Calculations on Zn-site-doped ZnO (P63mc, [Bi]/([Bi]+[Zn]) = 6.25%, N_Bi = 2.6×10²¹ cm⁻³) (periodic array of neutral dopants, at the undoped r2SCAN lattice, no spin-orbit coupling) with TASK on r²SCAN geometries (remark: the same calculation in HSE06 missed its lab check) yield a calculated ΔE_g (undoped host, same electron density, jellium background) of -0.145 eV, an optical band gap widening (undoped host, same electron concentration, jellium background) of 1.833 eV, an optical effective mass of the undoped host with the same number of electrons added in a jellium background of 0.556 m_0 and an unscreened Drude plasma energy with the dopants replaced by jellium at the same free-electron density of 2.56 eV.
Calculations on an O atom (bonded to 2 Ga and 2 Zn; 2.47 Å from the defect) at an O vacancy holding one H (charge +1; as H on metal; the missing O was bonded to 1 Ga and 3 Zn; nearest metals Ga at 1.8 Å, Zn at 2.3 Å, Zn at 2.4 Å, Zn at 2.5 Å and Zn at 3.6 Å) in amorphous Ga-Zn-O with Ga:Zn = 1:2 with LAK on r²SCAN geometries (remark: such values missed their lab check; a learned potential made the glass) yield a ¹⁷O quadrupole coupling C_Q (eQV_zz/h) of -2.09 MHz.